Computed values

heavily Cl-doped α-Ga2O3 (R-3c), [Cl] = 6.5×10²⁰ cm⁻³ (1.04% of O sites), periodic charge-neutral doping, pristine r2SCAN lattice constants, SOC not included / r2SCAN (remark: not checked against measurements) / shift of the valence band edge on doping (aligned at the host's cores): -0.012 eV / spectral weight kept by the valence band edge: 98 % / share of the valence band edge on Cl: 0.8 % / shift of the conduction band edge on doping (aligned at the host's cores): 0.002 eV / spectral weight kept by the conduction band edge: 99 % / share of the conduction band edge on Cl: 0.5 %
I_S-doped wurtzite CdS (P63mc, 6.25% of S sites, 1.2×10²¹ cm⁻³), neutral dopants in a periodic supercell, lattice constants fixed at the undoped r2SCAN+rVV10 values, without SOC / r2SCAN (remark: not checked against measurements) / shift of the valence band edge on doping (aligned at the host's cores): -0.030 eV / spectral weight kept by the valence band edge: 90 % / share of the valence band edge on I: 1.3 % / shift of the conduction band edge on doping (aligned at the host's cores): -0.066 eV / spectral weight kept by the conduction band edge: 96 % / share of the conduction band edge on I: 1.3 %
Mo-doped Zn2SnO4 (P4122), 12.5% Mo_Sn, 1.5×10²¹ cm⁻³, periodic charge-neutral doping, pristine r2SCAN lattice constants, SOC not included / HSE06 on r2SCAN geometries (remark: not checked against measurements) / shift of the valence band edge on doping (aligned at the host's cores): -0.008 eV / spectral weight kept by the valence band edge: 97 % / share of the valence band edge on Mo: 0.3 % / spin splitting of the valence band edge (minority minus majority): 0.019 eV / shift of the conduction band edge on doping (aligned at the host's cores): 0.155 eV / spectral weight kept by the conduction band edge: 96 %
Ce-doped ZnO (P63mc, 2.78% of Zn sites substituted, 1.2×10²¹ cm⁻³), periodic array of neutral dopants, undoped r2SCAN lattice, site symmetry m, no SOC / r2SCAN (remark: not checked against measurements; another form is close in energy, and other methods may prefer it) / shift of the valence band edge on doping (aligned at the host's cores): -0.008 eV / spectral weight kept by the valence band edge: 89 % / share of the valence band edge on Ce: 0.1 % / spin splitting of the valence band edge (minority minus majority): 0.000 eV / shift of the conduction band edge on doping (aligned at the host's cores): 0.038 eV / spectral weight kept by the conduction band edge: 93 %
MgZnO2:In (space group Pmc2₁) with In substituting 12.5% of Mg, [In_Mg] = 2.6×10²¹ cm⁻³, neutral dopants arranged periodically in an ordered alloy, fixed undoped r2SCAN cell, without spin-orbit interaction / r2SCAN (remark: not checked against measurements) / shift of the valence band edge on doping (aligned at the host's cores): -0.069 eV / spectral weight kept by the valence band edge: 96 % / share of the valence band edge on In: 0.5 % / shift of the conduction band edge on doping (aligned at the host's cores): -0.507 eV / spectral weight kept by the conduction band edge: 93 % / share of the conduction band edge on In: 17 %
Zr-doped Zn2SnO4 (P4122), 12.5% Zr_Zn, 3.1×10²¹ cm⁻³, neutral dopants periodically arranged on sites of symmetry 1 with 4-fold oxygen coordination, undoped lattice constants from r2SCAN, SOC omitted / LAK on r2SCAN geometries (remark: not checked against measurements; the host is distorted throughout the cell; another form is close in energy, and other methods may prefer it) / shift of the valence band edge on doping (aligned at the host's cores): -0.060 eV / spectral weight kept by the valence band edge: 71 % / share of the valence band edge on Zr: 0.2 %
Cl_S-doped cubic ZnS (F-43m) at 6.25% S-site occupancy (1.6×10^21 cm^-3), periodic charge-neutral doping, pristine r2SCAN lattice constants, SOC not included / TASK on r2SCAN geometries (remark: not checked against measurements) / shift of the valence band edge on doping (aligned at the host's cores): -0.101 eV / spectral weight kept by the valence band edge: 94 % / share of the valence band edge on Cl: 1.2 % / shift of the conduction band edge on doping (aligned at the host's cores): -0.186 eV / spectral weight kept by the conduction band edge: 99 % / share of the conduction band edge on Cl: 2.7 %
Ia-3 In2O3 containing 1.9×10²¹ B atoms/cm³ in place of 6.25% of the In atoms, neutral dopants periodically arranged on sites of symmetry 1 with 6-fold oxygen coordination, undoped lattice constants from r2SCAN, SOC omitted / r2SCAN (remark: not checked against measurements; another form is close in energy, and other methods may prefer it) / shift of the valence band edge on doping (aligned at the host's cores): 0.045 eV / spectral weight kept by the valence band edge: 63 % / share of the valence band edge on B: 0.0 % / shift of the conduction band edge on doping (aligned at the host's cores): 0.090 eV / spectral weight kept by the conduction band edge: 89 % / share of the conduction band edge on B: 0.6 %
HfS2, P-3m1 phase, with 2.08% of Hf replaced by Re (3.1 × 10^20 cm^-3), non-SOC calculation, bulk layered phase, ordered array of charge-neutral dopants, undoped lattice constants from r2SCAN+rVV10 / TASK on r2SCAN+rVV10 geometries (remark: not checked against measurements) / shift of the valence band edge on doping (aligned at the host's cores): 0.001 eV / spectral weight kept by the valence band edge: 99 % / share of the valence band edge on Re: 0.3 % / spin splitting of the valence band edge (minority minus majority): 0.003 eV / shift of the conduction band edge on doping (aligned at the host's cores): -0.044 eV / spectral weight kept by the conduction band edge: 52 %
MgZnO2 (Pmc21) with Al on 6.25% of the Zn sites (1.3×10²¹ cm⁻³), ordered alloy, periodic array of neutral dopants, at the undoped r2SCAN lattice, no spin-orbit coupling / TASK on r2SCAN geometries (remark: not checked against measurements) / shift of the valence band edge on doping (aligned at the host's cores): -0.028 eV / spectral weight kept by the valence band edge: 88 % / share of the valence band edge on Al: 0.0 % / shift of the conduction band edge on doping (aligned at the host's cores): -0.101 eV / spectral weight kept by the conduction band edge: 100 % / share of the conduction band edge on Al: 0.9 %
GaP (space group F-43m) doped with Se to 1.5×10²¹ cm⁻³ (6.25% substitution of P), periodic charge-neutral doping, pristine r2SCAN lattice constants, SOC not included / r2SCAN (remark: not checked against measurements) / shift of the valence band edge on doping (aligned at the host's cores): -0.112 eV / spectral weight kept by the valence band edge: 98 % / share of the valence band edge on Se: 3.7 % / shift of the conduction band edge on doping (aligned at the host's cores): -0.124 eV / spectral weight kept by the conduction band edge: 81 % / share of the conduction band edge on Se: 5.2 %
AlSb (F-43m) with O on 1.56% of the Sb sites (2.7×10²⁰ cm⁻³), periodic array of neutral dopants, at the undoped r2SCAN+rVV10 lattice, site symmetry 3m, no spin-orbit coupling / r2SCAN (remark: not checked against measurements) / shift of the valence band edge on doping (aligned at the host's cores): -0.009 eV / spectral weight kept by the valence band edge: 78 % / share of the valence band edge on O: 0.4 % / spin splitting of the valence band edge (minority minus majority): -0.009 eV / shift of the conduction band edge on doping (aligned at the host's cores): 0.010 eV / spectral weight kept by the conduction band edge: 88 %